{"compound": "(11-20) trigonal Al2AsP surface", "space_group": "P3m1", "system": "9.8 Å film", "method": "LDA", "surface energy [J m-2]": 0.89}
{"compound": "(11-20) rhombohedral SnHfGe2 surface", "space_group": "R3m", "system": "8.7 Å film", "method": "PBE", "remark": "doubtful: the cells may differ in a second way, such as a distortion that only some of them made, so their differences needn't come from the stated change", "surface energy [J m-2]": -0.29}
{"compound": "(11-20) rhombohedral ScTaC2 surface", "space_group": "R-3m", "system": "9.5 Å film", "method": "PET-OMAD-S (machine-learned potential)", "surface energy [J m-2]": 3.30}
{"compound": "(0 0 1) monoclinic Co2GeSi surface", "space_group": "P2_1", "system": "13.5 Å film", "method": "PBE", "remark": "doubtful: it includes the strain energy of another functional's geometry", "surface energy [J m-2]": 1.79}
{"compound": "WMo", "space_group": "Cmmm", "system": "(010) surface, 11.3 Å film", "method": "PBE", "surface energy [J m-2]": 3.04}
{"compound": "(1 1 0) θ-Al2O3 surface", "space_group": "C2/m", "system": "8.6 Å film", "method": "r²SCAN", "remark": "doubtful: it includes the strain energy of another functional's geometry", "surface energy [J m-2]": 2.12, "experiment": "Al2O3 (phase not stated): mean surface energy = 0.905 J/m² (face)"}
{"compound": "PbSO3", "space_group": "Pnma", "system": "(001) surface, 10.2 Å film", "method": "LDA", "remark": "doubtful: it includes the strain energy of another functional's geometry", "surface energy [J m-2]": 0.39}
{"compound": "(0 1 0) orthorhombic In2AlAs2Sb surface", "space_group": "Imm2", "system": "8.7 Å film", "method": "PBE", "remark": "doubtful: it includes the strain energy of another functional's geometry", "surface energy [J m-2]": 0.48}
{"compound": "Na4SnS4", "space_group": "P-421c", "system": "(001) surface, 6.9 Å film", "method": "PET-OMat-S (machine-learned potential)", "surface energy [J m-2]": 0.34}
{"compound": "MgCd2SeTe2", "space_group": "P3m1", "system": "(11-20) surface, 4.5 Å film", "method": "MACE-MPA-0 (machine-learned potential)", "surface energy [J m-2]": 0.18}
{"compound": "beta-Si3N4", "space_group": "P63/m", "system": "(0001) surface, 5.8 Å film", "method": "SCAN", "remark": "doubtful: it includes the strain energy of another functional's geometry", "surface energy [J m-2]": 2.92, "experiment": "Si3N4 (phase not stated): mean surface energy = 1.8 J/m² (clean powder surface)"}
{"compound": "(0 1 0) orthorhombic Cd2SnO4 surface", "system": "10.0 Å film", "method": "LDA", "remark": "doubtful: it includes the strain energy of another functional's geometry", "surface energy [J m-2]": 1.28}
{"compound": "(1 1 0) cubic TaTi surface", "space_group": "Pm-3m", "system": "11.6 Å film", "method": "EAM (force field)", "surface energy [J m-2]": 1.69}
{"compound": "CsKBr2", "space_group": "P-3m1", "system": "(11-20) surface, 4.7 Å film", "method": "PBEsol", "surface energy [J m-2]": 0.16}
{"compound": "(0 1 0) monoclinic Sc2InAlN4 surface", "space_group": "C2/m", "system": "7.9 Å film", "method": "PBE", "surface energy [J m-2]": 2.09}
{"compound": "(1 1 0) tetragonal CuAlTe2 surface", "space_group": "I-42d", "system": "6.5 Å film", "method": "PBE", "surface energy [J m-2]": 0.28}
{"compound": "α-quartz SiO2", "space_group": "P3221", "system": "(0001) surface, 5.5 Å film", "method": "CHGNet 0.3.0 (machine-learned potential)", "surface energy [J m-2]": 2.16, "experiment": "SiO2 (quartz, P3121): mean surface energy = 0.78 J/m² (powder)"}
{"compound": "chalcopyrite CuInSe2", "space_group": "I-42d", "system": "(110) surface, 8.3 Å film", "method": "MACE-MPA-0 (machine-learned potential)", "surface energy [J m-2]": 0.35}
{"compound": "WN", "space_group": "P63mc", "system": "(10-10) surface, 7.5 Å film", "method": "MACE-MPA-0 (machine-learned potential)", "surface energy [J m-2]": 1.59}
{"compound": "(11-20) rhombohedral Li4AgCuSb2 surface", "space_group": "R3m", "system": "6.9 Å film", "method": "r²SCAN+D4", "surface energy [J m-2]": 0.66}
{"compound": "(1 0 0) orthorhombic CoNiCu surface", "space_group": "Imm2", "system": "6.1 Å film", "method": "PBE", "remark": "doubtful: it includes the strain energy of another functional's geometry", "surface energy [J m-2]": 2.06}
{"compound": "(0001) hexagonal Ni3Sn surface", "space_group": "P6_3/mmc", "system": "8.4 Å film", "method": "RPBE", "remark": "doubtful: it includes the strain energy of another functional's geometry", "surface energy [J m-2]": 1.07}
{"compound": "(1 0 0) tetragonal InGa2Sb3 surface", "space_group": "I-4m2", "system": "6.6 Å film", "method": "LDA", "remark": "doubtful: it includes the strain energy of another functional's geometry", "surface energy [J m-2]": 0.64}
{"compound": "(11-20) trigonal Ga2AlPAs2 surface", "space_group": "P3m1", "system": "8.0 Å film", "method": "PET-OMAD-S (machine-learned potential)", "surface energy [J m-2]": 0.74}